According to r2SCAN+U+rVV10, Cu<sub>2</sub>NaO<sub>4</sub> in I4<sub>1</sub>/a has a total magnetic moment per atom of 0.14 μB per atom.

At the the study of a defect (r2SCAN+rVV10, against HSE06's band edges) level, interstitial H in Cs2Rb2PdTe2Cl2 in Cmmm shows a ΔH<sub>f</sub> of the defect at E<sub>F</sub> = E<sub>VBM</sub> + E<sub>g</sub>/2 in its most favorable growth limit of 1.81 eV.